Calculated properties

HfO4Si (space group P-42_1m); HSE06; calculated lowest direct band-gap energy E_dir: 4.869 eV
A15 Mo3Si (space group Pm-3n), shear strain of +1.5% between the [110] and [001] directions; PBEsol; average nearest-neighbor distance: 2.501 Å; minimum first-shell coordination distance d_min of Mo: 2.432 Å; longest Mo bond length in the first coordination shell: 2.999 Å
GaN5Y4 (space group R3m); PBEsol; average volume per atom: 17 A^3/atom
C8MoSi7 (space group R3m), at 4 GPa; PBE; length of lattice vector a: 3.082 Å; length of lattice vector c: 61.88 Å; ρ_calc: 3.802 g/cm3; average nearest-neighbor distance: 1.892 Å; minimum first-shell coordination distance d_min of Si: 1.880 Å; longest Si bond length in the first coordination shell: 1.904 Å
Ba4O8SnTi (space group C2/m); LDA; average volume per atom: 15 A^3/atom
half-Heusler FeSbV, same cell size and shape as NbFeSb; PBEsol; magnetization M: 0.0 μB per atom
YScO3 (space group P63/mmc), +1.6% uniaxial strain along [1-100]; PBE; length of lattice vector a: 3.620 Å; length of lattice vector c: 12.33 Å; ρ_calc: 4.364 g/cm3; average nearest-neighbor distance: 2.119 Å; minimum first-shell coordination distance d_min of O: 2.072 Å; longest O bond length in the first coordination shell: 2.326 Å; vs expt.: unstrained YScO3 (perovskite, Pnma): density = 4.931 g/cm³ (from unit-cell volume)
HfO4Ti (space group P4/mmm); HSE03; calculated lowest direct band-gap energy E_dir: 2.633 eV